{"compound": "a Si dangling bond (backed by three C) with added H near the interface of SiO2 on the polar faces of 4H-SiC (model 2)", "system": "0.8 Å into the 4H-SiC from interface 1, the Si face, (0001), of 4H-SiC against SiO2", "method": "r²SCAN", "remark": "one site in one model; a lower structure may be missing; the same calculation in HSE06 missed its lab check", "binding energy (positive if bound) relative to interstitial H 7.2 Å into the 4H-SiC (Fermi level at the VBM of 4H-SiC) [eV]": 1.14, "binding energy (positive if bound) relative to interstitial H 7.2 Å into the 4H-SiC (Fermi level at mid-gap of 4H-SiC) [eV]": 3.71, "binding energy (positive if bound) relative to interstitial H 7.2 Å into the 4H-SiC (Fermi level at the CBM of 4H-SiC) [eV]": 2.64}